DFT results

Formula, System, Theory, Remark, Mean energy change per solute atom on segregation from its lowest-energy site in bulk CuAl2 (negative if trapped) [eV]
C at the asymmetric 31° grain boundary (-5 -3 4)/(-3 2 1) in θ-CuAl2, "lowest arrangement found, 5.44 solute atoms per nm²", RPBE, not checked against measurements; the solute changed the boundary's structure; a lower structure may exist, -0.56